Calculated properties

With PET-OMat-S (machine-learned potential), we obtain for CdZn3O4 in R-3m a V/N of 11.0 Å³ per atom.